First-principles data

PET-OMat-S (machine-learned potential) gives TiReSi (space group P-62m) a ΔH_f of -0.7 eV per atom. DFT-LDA predicts that the SrAg2As2 (1 0 0) surface (space group P4/nmm) (6.6-Å-thick slab) (remark: doubtful: it includes the strain energy of another functional's geometry) has an E_surf of 0.9 J m-2.